Compound; Symmetry; Functional; Result
Sc4Hf3ZrFe16; Cmm2; r²SCAN; "density 8.08 g/cm³; energy above competing phases 1 meV/atom; cohesive energy 5.03 eV/atom; states at Fermi level 0.35 per eV per atom"
Li4Ba3Si2N6; C2/m; r²SCAN; "density 4.78 g/cm³; energy above competing phases 19 meV/atom; cohesive energy 4.33 eV/atom"
CuFe3O6; R3; r²SCAN+U; "density 5.46 g/cm³; energy above competing phases 21 meV/atom"
CaLaGaGeTe2; R-3m; r²SCAN; "density 5.08 g/cm³; energy above competing phases 154 meV/atom; cohesive energy 4.04 eV/atom; states at Fermi level 0.17 per eV per atom"